Computed values

SiH3SiH2 adsorbed on the (100) face of CoSi terminated by both cobalt and silicon and already bearing 13.7 silicon adatoms per square nanometer, 1.17 nm² cell by rev-vdW-DF2 (remark: this method missed its lab check on clean surfaces) → formation energy relative to SiH4(g) and H2(g) -0.87 eV, adsorption energy penalty vs. the clean surface (positive = weaker binding) 1.57 eV
adsorbed CCCC(CF)O on the Al/Cu-terminated (001) facet of the η2 phase of CuAl (lattice parameters a > c > b) by r²SCAN+rVV10//rev-vdW-DF2 (remark: the same calculation in rev-vdW-DF2 missed its lab check; the surface itself rearranges) → formation energy referenced to gas-phase CH4, H2O, HF and H2 10.24 eV
cyclo[C(CH2CH3)CH2CH2CHCH] adsorbed on Rh(100) by r²SCAN+rVV10//rev-vdW-DF2 (remark: the same calculation in rev-vdW-DF2 missed its lab check) → formation energy relative to CH4(g) and H2(g) 4.81 eV
interstitial Cl in amorphous In-Ga-Zn oxide (In:Ga:Zn = 4:1:1), at a site where it rests at charge -1 as a chloride ion, with Cl bonded to In at 2.60 Å, In at 2.77 Å, In at 2.85 Å, In at 2.87 Å, Fermi level at the conduction band minimum, against ½Cl2 by DD-PBE0 (remark: a learned potential made the glass; not checked against measurements; one site in one model) → formation energy in charge state -1 -0.58 eV